{"compound": "WO2(ads) → WO(ads) + O(ads) on tetragonal WSi2(112) (Si termination, O precoverage 12.1 nm⁻²)", "system": "slab cell with a surface area of 1.24 nm²", "method": "r2SCAN+rVV10//rev-vdW-DF2", "remark": "the same calculation in rev-vdW-DF2 missed its lab check on clean surfaces' barriers; the surface itself rearranges; the layer rearranges into a higher form than its reference, and a lower one may exist; an adsorbed state may be short-lived; may include a further rebuilding of the surface; no saddle, and the path may rise further", "barrier along the proposed path, relative to the adsorbed reactant [eV]": 1.81}